TiSi in #62, freestanding 0.18 nm (010) film, 1 atomic layer by RPBE on rescaled r2SCAN geometries (remark: partly reconstructed from the ideal cut; functionals differ widely on its moments) → largest local magnetic moment on any atom 0.47 μ_B, min. on-site moment μ_min (negative if antiparallel to μ_max) -0.47 μ_B, sum of local magnetic moments per 4-atom cell 0.00 μ_B
Co in #225, freestanding 0.8 nm (111) film, 4 atomic layers by r2SCAN on rescaled PBEsol geometries (remark: a lower magnetic state may have been missed) → largest local magnetic moment on any atom 1.90 μ_B, min. on-site moment μ_min (negative if antiparallel to μ_max) 1.88 μ_B, sum of local magnetic moments per 4-atom cell 7.56 μ_B
NbAs in #109, freestanding 0.52 nm (100) film, 3 atomic layers by RPBE on rescaled r2SCAN geometries → largest local magnetic moment on any atom 0.52 μ_B, min. on-site moment μ_min (negative if antiparallel to μ_max) -0.08 μ_B, sum of local magnetic moments per 12-atom cell 1.03 μ_B
Ir in Fm-3m, free-standing 0.22 nm thick (111) film, 1 atomic layer by PBEsol on rescaled r2SCAN geometries (remark: the relaxation wasn't fully converged) → largest local magnetic moment on any atom 0.90 μ_B, sum of local magnetic moments per 1-atom cell 0.90 μ_B
Rh in #225, free-standing [111] nanowire (d = 1.06 nm), 42 atoms per repeat by PBEsol on rescaled r2SCAN geometries (remark: functionals differ widely on its moments) → largest local magnetic moment on any atom 0.36 μ_B, min. on-site moment μ_min (negative if antiparallel to μ_max) -0.31 μ_B, sum of local magnetic moments per 42-atom cell 0.96 μ_B
Os in #194, free-standing [0001] nanowire (d = 1.5 nm), 54 atoms per repeat by PBEsol on rescaled r2SCAN geometries (remark: functionals differ widely on its moments) → largest local magnetic moment on any atom 0.29 μ_B, min. on-site moment μ_min (negative if antiparallel to μ_max) -0.15 μ_B, sum of local magnetic moments per 54-atom cell 3.12 μ_B
WSi2 in #139, free-standing [100] nanowire (d = 0.46 nm), 4 atoms per repeat, as W2Si2 by DFT-r2SCAN (remark: the relaxation wasn't fully converged; magnetic here, unlike the bulk, perhaps spuriously; functionals differ widely on its moments) → largest local magnetic moment on any atom 0.51 μ_B, min. on-site moment μ_min (negative if antiparallel to μ_max) 0.06 μ_B, sum of local magnetic moments per 4-atom cell 1.14 μ_B
TaAs in I41md, free-standing 1.12 nm thick (112) film, 10 atomic layers, unlike faces with the top one Ta-terminated by PBEsol on rescaled r2SCAN geometries (remark: functionals differ widely on its moments) → largest local magnetic moment on any atom 0.00 μ_B